Calculated properties

| compound | system | functional | remark | per-cell infrared absorption intensity for light polarized normal to the surface [km/mol] |
|---|---|---|---|---|
| low-cristobalite SiO2(101) (single-silanol coverage: 4.9 nm⁻²) | band of the O-H stretch of weakly hydrogen-bonded OH bonded to Hf and Si (one mode per cell) at the reacting site after the step O-HfCl3* + tBuOH → O-HfCl2(OtBu)* + HCl (earlier: HfCl4 binds at O-H and loses Cl as HCl), 1.6 nm² surface cell | rev-vdW-DF2 | not checked against measurements; the product may have lower forms | 0.8 |